Q: What does r2SCAN+rVV10 shifted to the HSE06 gap give for TlScSe4 [P4/nbm]?
A: The computed onset above band gap is 1.25 eV, the onset of direct absorption at 10 per μm is 2.32 eV, the direct absorption at 589 nm is 5.6 per μm and the efficiency of an ideal solar cell 0.5 μm thick by direct absorption is 5.9 %.

Task: estimate the r2SCAN+rVV10 shifted to the HSE06 gap result for BaSnSeS [P6₃mc].
Answer: computed onset above band gap 0.32 eV, onset of direct absorption at 10 per μm 1.80 eV, direct absorption at 589 nm 26 per μm and efficiency of an ideal solar cell 0.5 μm thick by direct absorption 23.3 %

Q: What does r2SCAN+rVV10 shifted to the HSE06 gap give for RbPbP [P3m1]?
A: The computed onset above band gap is 0.11 eV, the onset of direct absorption at 10 per μm is 1.78 eV, the direct absorption at 589 nm is 20 per μm and the efficiency of an ideal solar cell 0.5 μm thick by direct absorption is 25.4 %.

Q: What does r2SCAN+rVV10 shifted to the HSE06 gap give for Tl4PoSe4 [C2/m]?
A: The computed onset above band gap is 0.88 eV, the onset of direct absorption at 10 per μm is 1.64 eV, the direct absorption at 589 nm is 30 per μm and the efficiency of an ideal solar cell 0.5 μm thick by direct absorption is 4.3 %.

Task: estimate the r2SCAN+rVV10 shifted to the HSE06 gap result for PoCl [C2/m].
Answer: computed onset above band gap 0.74 eV, onset of direct absorption at 10 per μm 2.19 eV, direct absorption at 589 nm 6.0 per μm and efficiency of an ideal solar cell 0.5 μm thick by direct absorption 18.1 %

Task: estimate the r2SCAN+rVV10 shifted to the HSE06 gap result for CsYZnTe₂Se [Cmcm].
Answer: computed onset above band gap 0.16 eV, onset of direct absorption at 10 per μm 2.92 eV, direct absorption at 589 nm 0.00 per μm and efficiency of an ideal solar cell 0.5 μm thick by direct absorption 16.2 %

Task: estimate the r2SCAN+rVV10 shifted to the HSE06 gap result for Bi₃SbTe₆ [P2₁/m].
Answer: computed onset above band gap 0.11 eV, onset of direct absorption at 10 per μm 1.32 eV, direct absorption at 589 nm 63 per μm and efficiency of an ideal solar cell 0.5 μm thick by direct absorption 27.8 %

Q: What does r2SCAN shifted to the HSE06 gap give for Na₃MnOS₃ [Cmc2₁]?
A: The computed onset above band gap is 0.05 eV, the onset of direct absorption at 10 per μm is 2.27 eV, the direct absorption at 589 nm is 7.5 per μm and the efficiency of an ideal solar cell 0.5 μm thick by direct absorption is 25.6 %.

Task: estimate the r2SCAN shifted to the HSE06 gap result for Sr₂Zn₂O₂TeS [P3m1].
Answer: computed onset above band gap 1.75 eV, onset of direct absorption at 10 per μm 3.99 eV, direct absorption at 589 nm 0.087 per μm and efficiency of an ideal solar cell 0.5 μm thick by direct absorption 3.6 %

Q: What does r2SCAN+U shifted to the HSE06 gap give for SnW(PO4)2 [C2/m]?
A: The computed onset above band gap is 1.43 eV, the onset of direct absorption at 10 per μm is 3.82 eV, the direct absorption at 589 nm is 0.12 per μm and the efficiency of an ideal solar cell 0.5 μm thick by direct absorption is 3.7 %.

Q: What does r2SCAN+rVV10 shifted to the HSE06 gap give for ZnCl₆ [P-1]?
A: The computed onset above band gap is 0.34 eV, the onset of direct absorption at 10 per μm is 3.95 eV, the direct absorption at 589 nm is 0.00 per μm and the efficiency of an ideal solar cell 0.5 μm thick by direct absorption is 0.3 %.

Task: estimate the r2SCAN+rVV10 shifted to the HSE06 gap result for Na₂PbHfTe₄ [P2/m].
Answer: computed onset above band gap 0.46 eV, onset of direct absorption at 10 per μm 2.06 eV, direct absorption at 589 nm 13 per μm and efficiency of an ideal solar cell 0.5 μm thick by direct absorption 17.1 %

Task: estimate the r2SCAN shifted to the HSE06 gap result for Ba₃U₂P₂O₅ [I4/mmm].
Answer: computed onset above band gap 0.26 eV, onset of direct absorption at 10 per μm 2.19 eV, direct absorption at 589 nm 8.2 per μm and efficiency of an ideal solar cell 0.5 μm thick by direct absorption 22.4 %

Task: estimate the r2SCAN shifted to the HSE06 gap with spin–orbit coupling result for K₄BiF [Cmcm].
Answer: computed onset above band gap 0.14 eV, onset of direct absorption at 10 per μm 1.58 eV, direct absorption at 589 nm 24 per μm and efficiency of an ideal solar cell 0.5 μm thick by direct absorption 14.3 %

Q: What does r2SCAN+rVV10 shifted to the HSE06 gap give for Tl₃SeI [P6₃/mmc]?
A: The computed onset above band gap is 0.03 eV, the onset of direct absorption at 10 per μm is 2.33 eV, the direct absorption at 589 nm is 4.9 per μm and the efficiency of an ideal solar cell 0.5 μm thick by direct absorption is 30.0 %.

Task: estimate the r2SCAN+rVV10 shifted to the HSE06 gap result for KAlBr₆ [P1].
Answer: computed onset above band gap 0.09 eV, onset of direct absorption at 10 per μm 3.53 eV, direct absorption at 589 nm 0.00 per μm and efficiency of an ideal solar cell 0.5 μm thick by direct absorption 1.5 %

Task: estimate the r2SCAN+rVV10 shifted to the HSE06 gap result for Y₆OsI₁₀ [P-1].
Answer: computed onset above band gap 0.06 eV, onset of direct absorption at 10 per μm 0.89 eV, direct absorption at 589 nm 5.9 per μm and efficiency of an ideal solar cell 0.5 μm thick by direct absorption 14.9 %

Task: estimate the r2SCAN shifted to the HSE06 gap result for RhAsP [P2₁/c].
Answer: computed onset above band gap 0.13 eV, onset of direct absorption at 10 per μm 1.52 eV, direct absorption at 589 nm 30 per μm and efficiency of an ideal solar cell 0.5 μm thick by direct absorption 25.9 %

Task: estimate the r2SCAN+rVV10 shifted to the HSE06 gap result for C₂₀H₁₈CdN₈O₁₀ [P-1].
Answer: computed onset above band gap 0.07 eV, onset of direct absorption at 10 per μm 2.68 eV, direct absorption at 589 nm 0.00 per μm and efficiency of an ideal solar cell 0.5 μm thick by direct absorption 10.3 %

Task: estimate the r2SCAN+rVV10 shifted to the HSE06 gap result for Al2AmSe4 [Cccm].
Answer: computed onset above band gap 0.17 eV, onset of direct absorption at 10 per μm 2.79 eV, direct absorption at 589 nm 0.00 per μm and efficiency of an ideal solar cell 0.5 μm thick by direct absorption 13.7 %

Task: estimate the r2SCAN+rVV10 shifted to the HSE06 gap result for Ba₃GeAs₄ [Pnma].
Answer: computed onset above band gap 0.04 eV, onset of direct absorption at 10 per μm 1.35 eV, direct absorption at 589 nm 31 per μm and efficiency of an ideal solar cell 0.5 μm thick by direct absorption 31.7 %

Task: estimate the r2SCAN+rVV10 shifted to the HSE06 gap result for Lu₂CI₂ [R-3m].
Answer: computed onset above band gap 0.68 eV, onset of direct absorption at 10 per μm 1.81 eV, direct absorption at 589 nm 20 per μm and efficiency of an ideal solar cell 0.5 μm thick by direct absorption 14.7 %

Task: estimate the r2SCAN shifted to the HSE06 gap result for Sr₂Ag₂SeSF₂ [P4mm].
Answer: computed onset above band gap 0.03 eV, onset of direct absorption at 10 per μm 3.79 eV, direct absorption at 589 nm 0.00 per μm and efficiency of an ideal solar cell 0.5 μm thick by direct absorption 18.1 %

Q: What does r2SCAN shifted to the HSE06 gap give for NaCuHg2F8 [Cmmm]?
A: The computed onset above band gap is 0.04 eV, the onset of direct absorption at 10 per μm is 2.78 eV, the direct absorption at 589 nm is 0.00 per μm and the efficiency of an ideal solar cell 0.5 μm thick by direct absorption is 10.1 %.

Q: What does r2SCAN shifted to the HSE06 gap with spin–orbit coupling give for YbHCl [P4/nmm]?
A: The computed onset above band gap is 0.08 eV, the onset of direct absorption at 10 per μm is 2.48 eV, the direct absorption at 589 nm is 0.00 per μm and the efficiency of an ideal solar cell 0.5 μm thick by direct absorption is 16.4 %.

Q: What does r2SCAN+rVV10 shifted to the HSE06 gap give for BaAg2OsBr8 [P-1]?
A: The computed onset above band gap is 0.07 eV, the onset of direct absorption at 10 per μm is 1.78 eV, the direct absorption at 589 nm is 20 per μm and the efficiency of an ideal solar cell 0.5 μm thick by direct absorption is 30.9 %.

Task: estimate the r2SCAN+U shifted to the HSE06 gap result for PbMo₃(BO₃)₄ [C2].
Answer: computed onset above band gap 0.03 eV, onset of direct absorption at 10 per μm 4.41 eV, direct absorption at 589 nm 0.23 per μm and efficiency of an ideal solar cell 0.5 μm thick by direct absorption 22.2 %

Task: estimate the r2SCAN+rVV10 shifted to the HSE06 gap result for Li4AuI5 [R3m].
Answer: computed onset above band gap 0.00 eV, onset of direct absorption at 10 per μm 4.35 eV, direct absorption at 589 nm 0.00 per μm and efficiency of an ideal solar cell 0.5 μm thick by direct absorption 18.7 %

Q: What does r2SCAN shifted to the HSE06 gap with spin–orbit coupling give for CsBiSnBr₆ [P312]?
A: The computed onset above band gap is 0.21 eV, the onset of direct absorption at 10 per μm is 3.29 eV, the direct absorption at 589 nm is 0.00 per μm and the efficiency of an ideal solar cell 0.5 μm thick by direct absorption is 7.9 %.

Task: estimate the r2SCAN shifted to the HSE06 gap result for YCuS₂ [Pnma].
Answer: computed onset above band gap 0.28 eV, onset of direct absorption at 10 per μm 3.27 eV, direct absorption at 589 nm 0.00 per μm and efficiency of an ideal solar cell 0.5 μm thick by direct absorption 4.8 %

Task: estimate the r2SCAN+rVV10 shifted to the HSE06 gap result for CsSi₃As₃ [Pbam].
Answer: computed onset above band gap 0.09 eV, onset of direct absorption at 10 per μm 2.56 eV, direct absorption at 589 nm 1.5 per μm and efficiency of an ideal solar cell 0.5 μm thick by direct absorption 21.2 %

Task: estimate the r2SCAN shifted to the HSE06 gap with spin–orbit coupling result for BiSCl [Pnma].
Answer: computed onset above band gap 0.27 eV, onset of direct absorption at 10 per μm 2.65 eV, direct absorption at 589 nm 0.61 per μm and efficiency of an ideal solar cell 0.5 μm thick by direct absorption 18.0 %